First-principles data

According to MACE-MPA-0 (machine-learned potential), ordered Mg<sub>0.75</sub>Zn<sub>0.25</sub>O (space group Imm2, No. 44) (uniaxial strain ∥ [100]: -1%) has an E<sub>strain</sub> of 0.294 meV/atom and a σ<sub>uniaxial</sub> (tensile > 0) of -0.842 GPa.